Simulation summary

* ScAl<sub>3</sub>N<sub>4</sub> (scandium aluminum nitride) (space group Cm, monoclinic), N vacancy (V<sub>N</sub>), 2a (0.3, 0, 0.29): r2SCAN with HSE06 band edges (remark: further charges may be stable) unpaired electrons (charge +3) 0.00, unpaired electrons (charge +2) 1, unpaired electrons (charge +1) 0.00, unpaired electrons (charge 0) 1, unpaired electrons (charge -1) 0.00, unpaired electrons (charge -2) 1
* barium dititanate (space group Pnma, orthorhombic), Ti self-interstitial (Ti<sub>i</sub>): r2SCAN with HSE06 band edges (remark: further charges may be stable) unpaired electrons (charge +4) 0.00, unpaired electrons (charge +3) 1
* Ag3NbS4 (space group P-43m), P on S's site: r2SCAN+rVV10 with HSE06 band edges unpaired electrons (charge 0) 1, unpaired electrons (charge -1) 0.00
* 2H-SiC (space group P63mc), Co on Si's site: r2SCAN with HSE06 band edges unpaired electrons (charge +1) 0.00, unpaired electrons (charge 0) 1, unpaired electrons (charge -1) 2, unpaired electrons (charge -2) 3
* boron nitride (space group F-43m, cubic), substitutional C impurity at the N site (C<sub>N</sub>): r2SCAN with HSE06 band edges (remark: further charges may be stable) unpaired electrons (charge 0) 1, unpaired electrons (charge -1) 0.00
* HgCdS<sub>2</sub> (mercury cadmium sulfide) (space group Pmn2<sub>1</sub>, orthorhombic), S self-interstitial (S<sub>i</sub>): r2SCAN+rVV10 with HSE06 band edges (remark: further charges may be stable) unpaired electrons (charge +3) 1, unpaired electrons (charge +1) 1, unpaired electrons (charge 0) 0.00
* Sr2GaAlSe5 (space group Cmc21), Ga on Al's site: r2SCAN+rVV10 with HSE06 band edges unpaired electrons (charge +1) 1, unpaired electrons (charge 0) 0.00, unpaired electrons (charge -1) 1
* lanthanum vanadate (space group P2<sub>1</sub>/c, monoclinic), vanadium antisite on the La site: r2SCAN with HSE06 band edges unpaired electrons (charge +3) 1, unpaired electrons (charge +2) 0.00, unpaired electrons (charge +1) 1, unpaired electrons (charge 0) 2, unpaired electrons (charge -1) 3
* rhombohedral lanthanum oxyfluoride, substitutional vanadium impurity at the La site: r2SCAN with HSE06 band edges unpaired electrons (charge +2) 0.00, unpaired electrons (charge +1) 1, unpaired electrons (charge 0) 2, unpaired electrons (charge -1) 3, unpaired electrons (charge -2) 4, unpaired electrons (charge -3) 3
* Ba<sub>4</sub>TiN<sub>4</sub> (barium titanium nitride) (space group P-1, triclinic), Ba self-interstitial (Ba<sub>i</sub>): r2SCAN with HSE06 band edges (remark: further charges may be stable) unpaired electrons (charge +2) 0.00, unpaired electrons (charge +1) 1
* Sr<sub>6</sub>ZrO<sub>8</sub> (strontium zirconium oxide) (space group Fm-3m, cubic), O vacancy (V<sub>O</sub>), Wyckoff 24e, x = 0.21, y = 0, z = 0: r2SCAN with HSE06 band edges (remark: further charges may be stable) unpaired electrons (charge +2) 0.00, unpaired electrons (charge +1) 1, unpaired electrons (charge 0) 0.00
* Ba4SrSn5O15 (space group R-3m), O vacancy, site 9e at 0.5 0 0: r2SCAN with HSE06 band edges (remark: further charges may be stable; The perfect crystal gains by a distortion that a defect or a carrier set off in another calculation, so it is probably unstable at 0 K, and these numbers are for the undistorted form) unpaired electrons (charge +2) 0.00, unpaired electrons (charge +1) 1, unpaired electrons (charge 0) 0.00